Computed values

Rb₂(NO₂)Br (Pbca) was studied in HSE06+D3, where its theoretical band gap equals 4.6 eV. alpha-GaGeTe was studied in HSE06, where its theoretical band gap equals 0.9 eV.